Simulation summary

The reaction WF6 → WF5* + F* (opening one of the surface's Si-O bonds) on a-SiO2 slab with 4.1 surface OH per nm² (1.45 nm² periodic slab model) was studied in HSE06-D3(BJ)//r²SCAN+rVV10 (remark: r2SCAN+rVV10 missed its lab check on barriers; one patch of a glass that a learned potential made; the slab has a lower form), where its activation energy from the adsorbed state equals 1.07 eV and its TS energy relative to separated reactants equals 0.44 eV.
Within HSE06-D3(BJ)//r²SCAN+rVV10 with a CCSD(T) cluster correction, the reaction SiH2* → Si* + H2(g) (elimination from an adsorbed fragment; the group's H leaves with one of its own H atoms) bridging the two atoms of one dimer (Si and Si) on otherwise H-passivated Si(001)-2×1 surface (2.36 nm² simulation cell) (remark: not checked against measurements; a higher saddle may lie on the way) is found to have an energy barrier of 2.08 eV and an E_a,rev (from an intermediate) of 1.41 eV.